Q: What does PBEsol on HSE06 geometries give for the (v_Si–Ge_Si) defect complex in Si (charge +1, spin 1/2, about Cs symmetry, nucleus: Si with 4 Si at 2.36 Å, 5.92 Å from the atom with the most spin) (remark: sensitive to the k-mesh)?
A: The atomic spin population (Voronoi partitioning) is 0.017 electrons.

Task: estimate the DD-PBE0 on HSE06 geometries result for B on Si's site next to Ge on Si's site in α-quartz SiO2 (P3221) (charge 0, spin 1/2, about C1 symmetry, nucleus: Si with 4 O at 1.61 to 1.62 Å, 4.35 Å from the atom with the most spin).
Answer: atomic spin population (Voronoi partitioning) 0.000 electrons

Q: What does PBEsol on HSE06 geometries give for the (H_i–v_C) defect complex in 4H-SiC (No. 186) (4H polytype, charge 0, spin 1/2, on the quasi-cubic site of C, about Cs symmetry, nucleus: Si with 4 C at 1.88 to 1.91 Å, 6.25 Å from the atom with the most spin)?
A: The atomic spin population (Voronoi partitioning) is 0.015 electrons.

Task: estimate the PBEsol on HSE06 geometries result for a F_C center in C (No. 227) (charge -2, spin 1/2, about Cs symmetry, nucleus: F with 1 C at 1.31 Å, part of the defect, 1.97 Å from the atom with the most spin).
Answer: atomic spin population (Voronoi partitioning) 0.067 electrons

Q: What does DD-PBE0 on HSE06 geometries give for a vacancy of O in monoclinic HfO2 (P21/c) (charge -1, spin 1/2, on the O site with 4 Hf at a mean 2.20 Å, about C1 symmetry, nucleus: Hf with 6 O at 2.09 to 2.21 Å, 3.26 Å from the atom with the most spin)?
A: The atomic spin population (Voronoi partitioning) is 0.201 electrons.

Task: estimate the PBEsol on HSE06 geometries result for an As_Si center in beta-Si3N4 (No. 176) (charge -2, spin 1/2, about C1 symmetry, nucleus: Si with 4 N at 1.70 to 1.75 Å, 2.7 Å from the atom with the most spin) (remark: this charge is never the stable one).
Answer: atomic spin population (Voronoi partitioning) 0.036 electrons

Task: estimate the r2SCAN on HSE06 geometries result for interstitial W in α-Al2O3 (R-3c) (charge +1, spin 1/2, about Ci symmetry, nucleus: W with 6 O at 2.13 to 2.15 Å and 2 Al at 2.28 Å, part of the defect and with the most spin).
Answer: atomic spin population (Voronoi partitioning) 0.710 electrons